{"compound": "(150)-oriented orthorhombic Sc2PtGe6 surface", "space_group": "No. 65", "method": "r2SCAN", "surface energy σ [J/m²]": 1.05}
{"compound": "(100)-oriented monoclinic CoOsSiP7 surface", "space_group": "No. 7", "system": "non-spin-polarized", "method": "r2SCAN", "remark": "may be polar", "surface energy σ [J/m²]": 1.36}
{"compound": "Ca4Al6O13", "space_group": "I-43m", "system": "(321) surface", "method": "r2SCAN", "remark": "may be polar", "surface energy σ [J/m²]": 1.50}
{"compound": "Er4WN4", "space_group": "P4/nmm", "system": "(111) surface", "method": "r2SCAN", "surface energy σ [J/m²]": 1.50}
{"compound": "(10-17)-oriented rhombohedral La2Ni2Se surface", "space_group": "No. 166", "method": "r2SCAN", "surface energy σ [J/m²]": 0.98}
{"compound": "(011)-oriented monoclinic PdHf7O16 surface", "space_group": "No. 9", "method": "r2SCAN", "surface energy σ [J/m²]": 1.70}
{"compound": "(011)-oriented orthorhombic Sc5Se6S2 surface", "space_group": "No. 71", "method": "r²SCAN+rVV10", "surface energy σ [J/m²]": 0.41}
{"compound": "(011)-oriented monoclinic AgBiMnTeO6 surface", "space_group": "No. 4", "method": "r2SCAN", "surface energy σ [J/m²]": 0.73}
{"compound": "(20-21)-oriented trigonal MnNi2Pt3 surface", "space_group": "No. 164", "method": "r2SCAN", "surface energy σ [J/m²]": 1.71}
{"compound": "(100)-oriented tetragonal AgAlSnSe4 surface", "space_group": "No. 82", "method": "r2SCAN", "surface energy σ [J/m²]": 0.44}
{"compound": "(111)-oriented cubic HfO2 surface", "space_group": "No. 205", "method": "r2SCAN", "surface energy σ [J/m²]": 1.07}
{"compound": "(01-12)-oriented rhombohedral UN surface", "space_group": "No. 166", "method": "r²SCAN+rVV10", "surface energy σ [J/m²]": 1.79}
{"compound": "(11-23)-oriented rhombohedral Sc3RhO6 surface", "space_group": "No. 148", "method": "r2SCAN", "remark": "may be polar", "surface energy σ [J/m²]": 1.63}
{"compound": "(001)-oriented tetragonal BaSnO surface", "space_group": "No. 129", "method": "r²SCAN+rVV10", "remark": "perhaps lowered by a distortion", "surface energy σ [J/m²]": 0.32}
{"compound": "(20-3)-oriented monoclinic Er4Mg3Si2 surface", "space_group": "No. 10", "method": "r2SCAN", "surface energy σ [J/m²]": 1.09}
{"compound": "(100)-oriented cubic Rh4GeO8 surface", "space_group": "No. 216", "method": "r2SCAN", "surface energy σ [J/m²]": 0.77}
{"compound": "(10-10)-oriented trigonal Ni2In3 surface", "space_group": "No. 164", "system": "non-spin-polarized", "method": "r2SCAN", "surface energy σ [J/m²]": 1.19}
{"compound": "(0001)-oriented hexagonal TaIr7 surface", "space_group": "No. 187", "method": "r2SCAN", "surface energy σ [J/m²]": 2.47}
{"compound": "La2Sn2O7", "space_group": "Fd-3m", "system": "(211) surface", "method": "r2SCAN", "remark": "may be polar", "surface energy σ [J/m²]": 1.77}
{"compound": "monoclinic BiMgO(PO4)", "space_group": "No. 14", "system": "(101) surface", "method": "r2SCAN", "surface energy σ [J/m²]": 0.76}
{"compound": "(01-12)-oriented rhombohedral Zr2Fe3Ni surface", "space_group": "No. 166", "method": "r2SCAN", "surface energy σ [J/m²]": 2.41}
{"compound": "(101)-oriented tetragonal Li2PdAl surface", "space_group": "No. 131", "method": "r2SCAN", "surface energy σ [J/m²]": 1.02}
{"compound": "ReSiP", "space_group": "P3m1", "system": "(11-20) surface", "method": "r2SCAN", "surface energy σ [J/m²]": 1.90}
{"compound": "(01-12)-oriented trigonal La4Ir9Si2 surface", "space_group": "No. 164", "method": "r²SCAN+rVV10", "surface energy σ [J/m²]": 2.05}